When Ti3Ir2NiAl3 [P-62m, hexagonal] (+4.5% biaxial strain in the (0001) plane, other dimensions held) is calculated with GGA-PBEsol (remark: without LO-TO splitting), the highest-frequency Γ mode without LO–TO splitting is 309 cm⁻¹.
We ran BLYP on Cs3PS3 [R3m, rhombohedral] (+0.75% uniaxial strain along [1-100]) (remark: doubtful: it relaxed to a cell whose proportions differ from the given one's by over 8%) and found that its mean atomic volume is 40.4 A^3/atom.
We ran BLYP on Ga2Al2N3Sb [Cm, monoclinic] and found that its electronic DOS in a window of about ±0.2 eV centered on the Fermi energy is 0.204 states/eV per atom.
When iridium monosilicide (IrSi) [P4/nmm, tetragonal] is calculated with MS1, the electronic DOS in a window of about ±0.2 eV centered on the Fermi energy is 0.622 states/eV per atom and the Fermi-surface average of vF is 4.916 10⁵ m/s.